{"compound": "chlorine-terminated Si0.5Ge0.5(100) (2×1 reconstruction, one chlorine atom at each end of every dimer)", "system": "band of the Si-Cl stretch of Cl bonded to Si (mixed with the motion of the slab's own bonds; 4 modes per cell), lateral cell size 1.2 nm²", "method": "r2SCAN+rVV10", "remark": "not checked against measurements; this method's intensities are noisy on Si and Ge, and weak ones by twofold or more; one random arrangement of the alloy", "I_IR per cell (E ⊥ surface) [km/mol]": 59}
{"compound": "otherwise H-covered Si(110)", "system": "band of the bend of SiH bonded to three Si (2 modes per cell) at the reacting site after the step SiH2CH3* → SiH* + CH4(g) (at two bonded surface atoms (Si-SiH2CH3 and Si-H)), 1.3 nm² cell", "method": "rev-vdW-DF2", "remark": "not checked against measurements; the product may have lower forms", "I_IR per cell (E ⊥ surface) [km/mol]": 3.2}